Computed values

At the DFT-r2SCAN level, Au1 Nb2 Ti1 in No. 99 shows a Vzz at the Au nucleus of -21.8 ×10²¹ V/m² and an EFG asymmetry parameter η at the Au site of 0.00.
At the DFT-r2SCAN level, Au1 Cu1 Si2 Sr1 in No. 119 shows a Vzz at the Au nucleus of -3.51 ×10²¹ V/m², an EFG asymmetry parameter η at the Au site of 0.00, an absolute value of the nuclear quadrupole coupling constant of gold of 46.4 MHz and a highest Au NQR frequency of 23.2 MHz.
According to r²SCAN+rVV10, Sr2AuGaP in P21/m has a Vzz at the Au nucleus of 48.0 ×10²¹ V/m², an EFG asymmetry parameter η at the Au site of 0.56, an absolute value of the nuclear quadrupole coupling constant of gold of 635 MHz and a highest Au NQR frequency of 334 MHz.
According to r²SCAN+rVV10, In6 Ir1 Sb2 in No. 189 has a Vzz at the Ir nucleus of 7.25 ×10²¹ V/m², an EFG asymmetry parameter η at the Ir site of 0.00, an absolute value of the nuclear quadrupole coupling constant of iridium of 143 MHz and a highest Ir NQR frequency of 71.6 MHz.
At the r²SCAN+rVV10 level, Au1 Rb2 Ta1 Te4 in No. 70 shows a Vzz at the Au nucleus of -15.0 ×10²¹ V/m² and an EFG asymmetry parameter η at the Au site of 0.15.
At the DFT-r2SCAN level, Ca1 Ge1 Ir2 Ti1 in No. 119 shows a Vzz at the Ir nucleus of -29.6 ×10²¹ V/m², an EFG asymmetry parameter η at the Ir site of 0.55, an absolute value of the nuclear quadrupole coupling constant of iridium of 584 MHz and a highest Ir NQR frequency of 306 MHz.
According to DFT-r2SCAN, Au1 Sn2 Sr1 in No. 63 has a Vzz at the Au nucleus of -6.66 ×10²¹ V/m² and an EFG asymmetry parameter η at the Au site of 0.04.
According to r²SCAN+rVV10, Cl5 Hg1 Pt1 in No. 15 has a Vzz at the Hg nucleus of 26.4 ×10²¹ V/m², an EFG asymmetry parameter η at the Hg site of 0.65, an absolute value of the nuclear quadrupole coupling constant of mercury of 247 MHz and a highest Hg NQR frequency of 132 MHz.